Simulation summary

With r²SCAN, we obtain for amorphous Si80Zn12P8 oxide (remark: a learned potential made the glass) a total dielectric constant (electronic + ionic) of 4.43. With r²SCAN, we obtain for amorphous 29.4Al2O3·52.9HfO2·17.6Nb2O5 (remark: a learned potential made the glass) a total dielectric constant (electronic + ionic) of 15.7. Calculations on amorphous As7Se60S33 with r²SCAN (remark: a learned potential made the glass) yield a total dielectric constant (electronic + ionic) of 6.72. With r²SCAN+rVV10, we obtain for amorphous 62.3TiO2·28.4HfO2·9.3Ta2O5 (remark: a learned potential made the glass) a ρ of 6.295 g/cc, a Young's modulus (Y) of 120 GPa, an average coordination number of the cations of 5.95, an average bond distance of 1.998 Å and a ΔEf of -3.34 eV/atom. Calculations on amorphous In70Sn30 oxide with r²SCAN with HSE06's shift (remark: a learned potential made the glass) yield a refractive index at a wavelength of 633 nm of 2.123. With r²SCAN, we obtain for amorphous 85.1SnO2·6.4In2O3·8.5WO3 (remark: a learned potential made the glass) a total dielectric constant (electronic + ionic) of 15.0. With r²SCAN, we obtain for amorphous 63.4ZnO·9.3In2O3·14.2SnO2·13.1GeO2 (remark: a learned potential made the glass) a total dielectric constant (electronic + ionic) of 12.4. Calculations on amorphous Si53Al25Ti22 oxide with r²SCAN+rVV10 (remark: a learned potential made the glass) yield a ρ of 2.764 g/cc, a Young's modulus (Y) of 83.7 GPa, an average coordination number of the cations of 4.29, an average bond distance of 1.727 Å and a ΔEf of -3.06 eV/atom. Calculations on amorphous Si0.95Al0.05O0.734N0.827 with r²SCAN (remark: a learned potential made the glass) yield a total dielectric constant (electronic + ionic) of 6.43. Calculations on amorphous Hf60Al20Zr14Si6 oxynitride with 49% N with r²SCAN (remark: a learned potential made the glass) yield a total dielectric constant (electronic + ionic) of 21.0. With r²SCAN with HSE06's shift, we obtain for amorphous 55.5La2O3·26.4Al2O3·18.2BaO (remark: a learned potential made the glass) a theoretical Tauc optical gap of 5.26 eV and a refractive index at a wavelength of 633 nm of 1.940. Calculations on amorphous 65.5SiO2·19.5CaO·8Al2O3·6.9B2O3 with r²SCAN (remark: a learned potential made the glass) yield a total dielectric constant (electronic + ionic) of 5.91. With r²SCAN+rVV10, we obtain for amorphous Ge15Te45Se40 (remark: a learned potential made the glass) a ρ of 4.974 g/cc, a Young's modulus (Y) of 16.6 GPa, a ⟨CN⟩ of 2.38, an average bond distance of 2.557 Å and a ΔEf of -0.0254 eV/atom. Calculations on amorphous Si58C19O7H16 (mass density 2.292 g cm⁻³) with r²SCAN with HSE06's shift (remark: a learned potential made the glass; this method failed a lab check: refractive index) yield a refractive index at a wavelength of 633 nm of 3.085. With r²SCAN, we obtain for amorphous La55Ba45 oxide (remark: a learned potential made the glass) a total dielectric constant (electronic + ionic) of 21.0. Calculations on amorphous 67.5ZrO2·20.5La2O3·12TiO2 with r²SCAN+rVV10 (remark: a learned potential made the glass) yield a ρ of 5.643 g/cc, a Young's modulus (Y) of 112 GPa, an average coordination number of the cations of 6.63, an average bond distance of 2.259 Å and a ΔEf of -3.69 eV/atom.